DFT results

Within HSE06, the Σ13 (431)[-111] symmetric tilt grain boundary in diamond-cubic Ge (remark: not checked against measurements) is found to have a work of separation, W_sep of 1.79 J/m^2.
Within HSE06, the Σ3(771)/(113)[1-10] asymmetric tilt GB in diamond cubic Si (remark: not checked against measurements; may not be converged) is found to have a work of separation, W_sep of 2.90 J/m^2.
Within RPBE, the Σ7 (0001) twist grain boundary in hcp Zr (remark: not checked against measurements) is found to have a work of separation, W_sep of 2.70 J/m^2.
the Σ49 (9-14)[11-2] symmetric tilt grain boundary in fcc Ir was studied in r2SCAN (remark: not checked against measurements; the work of separation may be too high; may not be converged), where its work of separation, W_sep equals 4.68 J/m^2.
Within RPBE, the Σ3 (110) twist grain boundary in bcc Mo (remark: not checked against measurements) is found to have a work of separation, W_sep of 4.70 J/m^2.
Within PBEsol, the C54 TiSi2(001) / 7.7 O atoms per nm² / bcc Mo(110) junction (listed from the bottom up, matched at 4:11 surface cells, strained by up to 2%, each crystal's close-packed rows turned from the last one's by 13°, with a the shortest axis and c the longest) (remark: the same calculation in r2SCAN missed its lab check; an idealized interface; the parted faces rebuild; a lower structure may exist) is found to have a W_sep,min of 2.10 J/m^2.
Within r2SCAN, the Σ51 (117)[1-10] symmetric tilt grain boundary in CsCl-type NiAl (remark: not checked against measurements) is found to have a work of separation, W_sep of 3.89 J/m^2.
the Σ39 (752)[-111] symmetric tilt grain boundary in CsCl-type IrAl was studied in RPBE (remark: not checked against measurements), where its work of separation, W_sep equals 2.60 J/m^2.
the (32-53) twin plane in WC-type WC was studied in RPBE (remark: not checked against measurements), where its work of separation, W_sep equals 4.09 J/m^2.
Within PBEsol, the Σ3 [1-10] (11-1)/(-1-15) asymmetrical tilt grain boundary in bcc tungsten (remark: not checked against measurements) is found to have a work of separation, W_sep of 6.70 J/m^2.
Within r2SCAN, the Σ13[001](510) symmetrical tilt grain boundary in FCC aluminum (remark: not checked against measurements; the work of separation may be too high) is found to have a work of separation, W_sep of 1.64 J/m^2.
the (115)[1-10] symmetric tilt grain boundary in C11b MoSi2 was studied in PBEsol (remark: not checked against measurements), where its work of separation, W_sep equals 3.69 J/m^2.
Within r2SCAN, the Σ3(110)/(114)[1-10] asymmetric tilt GB in diamond cubic C (remark: not checked against measurements; may depend on the cell's size) is found to have a work of separation, W_sep of 8.26 J/m^2.
Within PBEsol, the C54-TiSi2(001)/C54-TiSi2(001) interface containing N at an areal density of 6.8 × 10¹⁴ atoms/cm² (bottom first and top last, parallel alignment of close-packed rows, a-axis shortest, c-axis longest) (remark: the same calculation in r2SCAN missed its lab check; an idealized interface) is found to have a W_sep,min of 2.42 J/m^2.
Within PBEsol, a (-113) twinning interface in monoclinic HfO2 (remark: not checked against measurements; may depend on the cell's size) is found to have a work of separation, W_sep of 1.90 J/m^2.
the [1-10] asymmetric tilt boundary Σ9 (771)/(-5-57) in fcc-Cu was studied in r2SCAN (remark: not checked against measurements; a lower structure may exist; may depend on the cell's size), where its work of separation, W_sep equals 2.74 J/m^2.
Within PBEsol, an interlayer of nitrogen (8.1 atoms/nm²) sandwiched between two (111) surfaces of L1_2-ordered Al3Sc (stacking from bottom to top, close-packed rows parallel, leads aligned) (remark: the same calculation in r2SCAN missed its lab check; an idealized interface; the parted faces rebuild; a lower structure may exist) is found to have a W_sep,min of 2.76 J/m^2.
the [1-10](111) symmetric tilt grain boundary in C11b-type WSi2 was studied in r2SCAN (remark: not checked against measurements; the cut leaves faces that lie above the crystal's plain ones), where its work of separation, W_sep equals 3.34 J/m^2.
Within RPBE, the twin boundary on (41-52) in WC-type TaN (remark: not checked against measurements; a lower structure may exist) is found to have a work of separation, W_sep of 2.77 J/m^2.
the Σ9 (221)[1-10] symmetric tilt grain boundary in fcc Rh was studied in RPBE (remark: not checked against measurements), where its work of separation, W_sep equals 3.00 J/m^2.
the Σ3 (771)/(113)[1-10] asymmetric tilt grain boundary in fcc Au was studied in r2SCAN (remark: not checked against measurements), where its work of separation, W_sep equals 1.86 J/m^2.
the Σ43 (335)[1-10] symmetric tilt grain boundary in CsCl-type RhAl was studied in r2SCAN (remark: not checked against measurements), where its work of separation, W_sep equals 3.28 J/m^2.
Within r2SCAN, the Σ59 (553)[1-10] symmetric tilt grain boundary in rock-salt HfN (remark: not checked against measurements; a lower structure may exist; the cut leaves faces that lie above the crystal's plain ones; may depend on the cell's size) is found to have a work of separation, W_sep of 3.62 J/m^2.
the hcp Ru(0001) / 14.7 O atoms per nm² / CsCl-type NiAl(110) junction (ordered bottom → top, 13:7 lateral supercell, strained ≤1.1%, close-packed directions in parallel) was studied in r2SCAN (remark: this method missed its lab check; an idealized interface; the parted faces rebuild; a lower structure may exist), where its W_sep,min equals 2.22 J/m^2.